DFT results

When near-interfacial O_i defect in an a-HfO2/a-InGaZn4O7 stack (0.1 Å deep in the amorphous HfO2 measured from interface #2, number of bonds: 1 to O for charge +2 e, 2 to Hf and 1 to In for charge -2 e) is calculated with HSE06 (remark: one site in one model; shallow levels aren't counted; the defect moves or rebonds away from this site), the stable charge state q at EF = EV (amorphous InGaZn4O7) is 2 e and the equilibrium defect charge in the n-type limit, EF = EC of amorphous InGaZn4O7 is -2 e. When near-interface C_O plus H in an a-Al2O3/a-InGaZn4O7 stack (1.9 Å deep in a-InGaZn4O7, measured from interface 1) is calculated with TASK (remark: one site in one model; shallow levels aren't counted; the passivant doesn't stay bonded at the defect; includes a wider rearrangement of the stack), the stable charge state q at EF = EV (amorphous InGaZn4O7) is 7 e and the equilibrium defect charge in the n-type limit, EF = EC of amorphous InGaZn4O7 is -1 e.